DFT-r2SCAN run on CaBaO2 (space group P6_3mc) finished: calculated electronic band gap = 3.67 eV
DD-r2SCANH run on AlNaF4 (space group Cmcm) finished: calculated electronic band gap = 13.77 eV
r2SCAN+rVV10 run on GdSCl (space group Pmmn) finished: calculated electronic band gap = 2.93 eV
r2SCAN+rVV10 run on 3R-MoS2 finished: calculated electronic band gap = 1.02 eV
r2SCAN+rVV10 run on SnKBr3 (space group R-3) finished: calculated electronic band gap = 3.21 eV
DD-r2SCANH run on B4O5S (space group P-1) finished: calculated electronic band gap = 8.04 eV
DFT-HSE06 run on AgAl5Se8 (space group F-43m) finished: calculated electronic band gap = 1.39 eV
DFT-r2SCAN run on Ba2Si (space group Pnma) finished: calculated electronic band gap = 0.16 eV